r²SCAN+rVV10 with HSE06 band edges predicts that Cd_Te in Mg₂CdTe₃ (Cc) (4a site (0.37, 0.09, 0.12), most favorable growth conditions for the defect) has an E_f(q = +2, EF = E_VBM) of 0.12 eV, an E_f(q = +1, EF = E_VBM) of 1.36 eV, an E_f(q = 0, EF = E_VBM) of 2.61 eV, an E_f(q = -1, EF = E_VBM) of 4.86 eV, an E_f(q = -2, EF = E_VBM) of 7.65 eV and an E_f(q = -3, EF = E_VBM) of 11.07 eV.